First-principles data

formula; space group; theory; remark; MLIP activation barrier Ea for dissociation of adsorbed N2 at MLIP-optimized geometries [eV]; ETS for N2 dissociation (relaxed and evaluated with an ML potential) [eV]; dissociative adsorption energy of N2 with fragments on neighboring sites, relaxed and evaluated with a machine-learned potential [eV]
Pr2Rh5B4(010); Fmmm, #69; PET-MAD, on structures that it relaxed and DFT didn't; on (010), next to Pr and Rh; 0.98; -0.551; -1.81